Calculated properties

Compound; Symmetry; Theory; Result; experiment
VFeCoGe; F-43m; r2SCAN meta-GGA; V/N 12 Å³ per atom; -
lithium tungstate(IV); -; HSE06 hybrid DFT; calculated VBM–CBM gap 5.3 eV; Li2WO4 (R-3): optical gap 3.5 eV (indirect allowed Tauc fit, UV-Vis Kubelka-Munk Tauc plot)